DFT results

| compound | space group | system | functional | result |
|---|---|---|---|---|
| rhombohedral ordered PbS₀.₂Te₀.₈ | No. 166 | - | MS2 | computed minimum direct energy gap 0.637 eV |
| cubic MnY₂S₄ | No. 227 | - | PET-OMat-S (machine-learned potential) | V/N 24 Å³ per atom |
| BaSrTl2I6 | R3 | +4.5% uniaxial strain along [0001], other dimensions held | r²SCAN | computed bandgap 3.9 eV |
| orthorhombic ordered Cs₂HgAs₀.₅Sb₀.₅ | No. 38 | using the Cs₄Au₂AsSb cell parameters | GGA-PBEsol | density of states N(E) averaged over approximately E_F ± 0.2 eV 0.643 states/eV per atom |
| rhombohedral InAlMgSiO₆ | No. 146 | - | MACE-MPA-0 (machine-learned potential) | bulk modulus B_0 175 GPa |
| tetragonal Sn₃Ag₄Ba₂As | No. 115 | - | GAM | enthalpy of formation -0.1 eV per atom |
| orthorhombic IrCrTe | No. 63 | - | rVV10 | V/N 21 Å³ per atom |
| tetragonal AlCuNiMo | No. 99 | +2% biaxial strain in (100), no Poisson relaxation | GGA-PBEsol | avg. NN distance r_NN 2.551 Å; distance from aluminum to the closest atom in its first coordination shell 2.483 Å; longest Al bond length in the first coordination shell 2.762 Å |